At the rVV10 level, a 2D sheet of ordered HfS$_{0.5}$Se$_{1.5}$ (space group Pmn2$_{1}$) (1 layer) shows a CBM effective mass of 0.35 mₑ.
According to LDA, CdCsF₅K₂ (space group Immm) has a CBM effective mass of 0.49 mₑ.
According to SG4, GaIn$_{2}$Se$_{2}$Te (space group Cm) has a CBM effective mass of 0.10 mₑ.
According to PBEsol+D3, F$_{6}$GeLiRb (space group P312) has a CBM effective mass of 0.67 mₑ.
According to r2SCAN, CsHg$_{2}$Se$_{4}$Tl (space group I222) has a CBM effective mass of 0.35 mₑ.
According to HSE12s, BeZnTe2 (space group P3m1) has a CBM effective mass of 0.36 mₑ.
According to r2SCAN+rVV10, gamma-Cl$_{2}$Pd has a CBM effective mass of 0.63 mₑ.
According to mBEEF, Al8Sb3P5 (space group C2) has a CBM effective mass of 0.43 mₑ.
According to PBEsol, BaO$_{6}$SnSrTi (space group F-43m) (remark: doubtful) has a CBM effective mass of 3.01 mₑ.
According to optPBE-vdW, Pb$_{4}$SSe$_{2}$Te (space group P4/mmm) (remark: doubtful: the gap is so narrow that the bands may be inverted) has a CBM effective mass of 0.13 mₑ.
According to HSE12, MgTe (space group Fm-3m) (remark: doubtful) has a CBM effective mass of 0.22 mₑ.
At the PBEsol level, Ba$_{2}$OS$_{5}$ (space group C2) (remark: doubtful: two programs disagree under PBEsol) shows a CBM effective mass of 0.94 mₑ.